Computed values

When 1T-HfSe2 (space group P-3m1) is calculated with PBE+D3(BJ), the volume per atom is 24.2 Å³/atom.

When N2 Si1 Zn1 (space group R3m) is calculated with PET-OMAD-S (machine-learned potential), the volume per atom is 10.5 Å³/atom.

We ran PBE on Al2 Co1 Ni1 (space group P4/mmm) and found that its volume per atom is 11.9 Å³/atom.

We ran PET-OMat-S (machine-learned potential) on Al2 B2 Mn1 V1 (space group Amm2) (-1% isotropic strain within the (001) plane) and found that its volume per atom is 10.4 Å³/atom.